Simulation summary

We ran optB88-vdW on Ni₅Pd₃B₄ (space group No. 8) (remark: doubtful: it includes the strain energy of another functional's geometry) and found that its ΔEf is -0.17 eV per atom.
We ran optB86b-vdW on ZrCoBC (space group No. 129) (remark: doubtful: it includes the strain energy of another functional's geometry) and found that its ΔEf is -0.70 eV per atom.
When Ni₂Sn₃ (space group No. 194) is calculated with LDA (remark: doubtful: it includes the strain energy of another functional's geometry), the ΔEf is -0.28 eV per atom.
We ran MS-PBEl on SrZn₂InGa (space group No. 44) (remark: doubtful: it includes the strain energy of another functional's geometry) and found that its ΔEf is -0.34 eV per atom.
We ran PBEsol on PdAuSb₂ (space group No. 164) and found that its ΔEf is -0.26 eV per atom.
When Ca₆GaAl (space group No. 139) is calculated with vdW-DF-cx (remark: doubtful: it includes the strain energy of another functional's geometry), the ΔEf is -0.19 eV per atom.
When Sc₃Ir₂Co (space group No. 164) is calculated with MACE-MPA-0 (machine-learned potential), the ΔEf is -0.82 eV per atom.
We ran rev-vdW-DF2 on Sr2PtIn6 (space group P-3m1) (remark: doubtful: it includes the strain energy of another functional's geometry) and found that its ΔEf is -0.42 eV per atom.